First-principles data

r2SCAN+rVV10 run on otherwise clean Si(111)-2×2 with adatoms, reaction Cl* + H* → HCl(g) (recombinative desorption) at an adatom and the nearest rest atom (Ge-Cl and Ge-H), 1.54 nm² cell finished: d(Cl–H) at the TS (bond formed) = 1.52 Å, TS bond length of the Ge–H bond that is cleaved = 1.86 Å, TS bond length of the Ge–Cl bond that is cleaved = 2.85 Å, lower bound on the TS imaginary frequency = 221 cm-1
r2SCAN+rVV10 run on hydroxylated m-HfO2(-111) with terminal and bridging OH coverages of 2.3 and 2.3 nm⁻², surface Hf atom (bonded to 6 O, and to F of the adsorbate; 1.9 Å below the adsorbate-free surface's top heavy atom) beside intact adsorbed HF, θ = 0.76 nm⁻² (remark: at best metastable, as a reacted form is lower) finished: min. Hf-O bond distance = 2.02 Å, maximum bond distance r_max(Hf–O) = 2.21 Å, r(Hf_surf–F_ads) = 2.30 Å
HSE06 on r2SCAN geometries run on amorphous In-Zn-O with In:Zn = 1:3, In atom (neighbours O at 2.19, 2.19, 2.20, 2.21, 2.29 and 2.30 Å; nearest metal Zn at 2.85 Å; 3.41 Å from the defect) at interstitial H (charge 0; as H on metal; nearest metals Zn at 1.9 Å, Zn at 2.2 Å, Zn at 2.7 Å, Zn at 2.7 Å and Zn at 2.9 Å) (remark: a learned potential made the glass; this form is never the stable one in HSE06) finished: s-channel spin population in the atom's projector augmented-wave sphere = -0.002 electrons, atomic p spin population (PAW sphere) = -0.001 electrons, d component of the site-projected spin magnetisation (PAW sphere) = 0.000 electrons
LAK ΔSCF on r2SCAN geometries run on amorphous InGaZnO4 of low density (5.53 g/cm³), Ga atom (neighbours O at 1.83, 1.83 and 1.86 Å; H at 1.63 Å; nearest metal Zn at 3.09 Å; 1.63 Å from the defect) at an O vacancy holding two H (charge 0; as two H on metals; the missing O was bonded to 1 Ga and 2 Zn; nearest metals Zn at 1.7 Å, Ga at 2.2 Å, Zn at 2.6 Å, Zn at 3.3 Å and Ga at 3.7 Å) (remark: not checked against measurements; a learned potential made the glass; includes a lasting rearrangement of the glass) finished: Ga 2p core-level shift (CLS) from the mean Ga binding energy in the pristine film = -0.44 eV
HSE06 hybrid DFT run on 4H-SiC (space group P63mc), B on Si's site next to a vacancy of C, on the hexagonal site of C and the quasi-cubic site of Si, net spin 1 μB at charge 0 and 0 μB at charge -1 (remark: such energies were too low in their lab check) finished: vertical transition energy for radiative electron capture, initial charge state 0 = 0.10 eV, vertical defect-to-conduction-band transition energy, initial charge -1 = 0.98 eV, E_em^vert (h⁺ capture, initial q = -1) = 2.16 eV, Franck-Condon photoionization energy for hole release from charge 0 = 3.04 eV
PBE0-D3(BJ)/SMD//B3LYP-D4 with no outer waters run on reaction of [Fe(NH3)2(H2O)4]²⁺ with NH3 in water to give [Fe(NH3)3(H2O)3]²⁺ and H2O (remark: the same calculation in ωB97M-V/SMD missed its lab check; the method's mean absolute error on like measurements is 8.8 log units) finished: log10 of the stability constant at 25 °C = 4.4
RPBE//rev-vdW-DF2 run on Ta(CH3)3(NH3)Cl2* → Ta(CH3)3Cl2* + NH3* on the N-terminated ε-TaN(10-11) surface (remark: this method puts whole depositions too far uphill) finished: ΔE of reaction with adsorbates at infinite separation = -1.19 eV
r2SCAN+rVV10 with PBEsol's Born charges and ε∞ run on Zr-substituted anatase TiO2 (1 Zr on Ti sites per 8 formula units), (001) film, 0% epitaxial strain, P-42m phase, ideal anatase axes, a ≤ b, monodomain, at constant strain and T = 0 K (remark: this method missed its lab check) finished: out-of-plane dielectric constant between fields of ±1 MV/cm = 25.8, P_ind normal to the film (E = 1 MV/cm) = 2.19 μC/cm2, electrostatic energy density stored at 1 MV/cm along the film normal = 1.09 J/cm³
r2SCAN+rVV10 run on polar o-ZrO2 with 6.25% of the cations replaced by Ce, (111)-oriented film, ε = -3% (biaxial), one Zr30Ce2O64 special quasirandom structure, monodomain, x1 along the long cell axis, x3 along P referenced to fluorite (remark: not checked against measurements) finished: elastic constant C44 = 86 GPa, elastic constant C55 = 92 GPa, elastic constant C66 = 128 GPa
harmonic transition-state theory on optB88-vdW//rev-vdW-DF2 run on reaction Ni(iPr-dad)2* → Ni(CH3CH(CH3)NCHCHNC(CH3)CH3)(iPr-dad)* + H* on Al/Ni-terminated NiAl(110), iPr-dad: 1,4-diisopropyl-1,4-diazabutadiene (remark: the same calculation in rev-vdW-DF2 missed its lab check on barriers) finished: log10 of the forward rate constant in s⁻¹ at 200 °C = 6.9, log10 of the forward rate constant in s⁻¹ at 300 °C = 7.8, log10 of the forward rate constant in s⁻¹ at 400 °C = 8.5, log10 of the site-normalized backward rate constant in s⁻¹ at unit coverages, 300 °C = -0.1, common logarithm of the reaction probability per molecule striking the surface from the gas at 300 °C = 0.0
HISS run on beta-trisilicon tetranitride, Sb at the N position (Sb_N), N site, CN = 3 (Si), d_avg = 1.74 Å, M = 1 μB (q = -1), 0 μB (q = -2), metastable at q = -2 (remark: it has rearranged away from the named sites; one charge is never the lowest (negative U); such values missed their lab check) finished: vertical defect-to-conduction-band transition energy, initial charge -2 = 3.14 eV, E_em^vert (h⁺ capture, initial q = -2) = 3.48 eV
PBE0-D3(BJ)/SMD//B3LYP-D4 run on aqueous Si–N cleavage of the Si(NHSiH3)3-NH2 cluster model of SiN_x with water as the reactant and H3PO4 as the promoter, extra explicit waters: 3, etchant: 1 M, mechanism: associative (remark: this method missed its lab check) finished: ΔG(separated reactants → adduct IM3) at 25 °C = -2.5 kJ mol⁻¹, fourth transition-state free energy with respect to infinitely separated reactants (2 hydrogen transfers, 25 °C) = 0.4 kJ mol⁻¹, Gibbs free energy change from the separated reactants to the fourth intermediate (an adduct) at 25 °C = -0.4 kJ mol⁻¹, free energy of TS5 (Si-O bond breaking) at 25 °C with respect to the separated reactants = 27.6 kJ mol⁻¹, Gibbs free energy at 25 °C of adduct intermediate Int5 referenced to the infinitely separated reactants = -17.9 kJ mol⁻¹, free energy of the sixth transition state (Si-N bond breaking) relative to the isolated reactants at 25 °C = 1.6 kJ mol⁻¹